DFT results

When N on O's site next to a vacancy of La in hexagonal La2O3 in P-3m1 (charge +1, spin 1/2, on the O site with 4 La at a mean 2.39 Å, about C1 symmetry, nucleus: La with 6 O at 2.34 to 2.56 Å and 1 N at 3.26 Å, 3.26 Å from the atom with the most spin) is calculated with r2SCAN on HSE06 geometries (remark: the isotropic part lacks core polarization), the isotropic hyperfine constant a_iso of ¹³⁹La is -3.51 MHz and the anisotropic ¹³⁹La hyperfine coupling constant b (A∥ = a + 2b) is 0.99 MHz.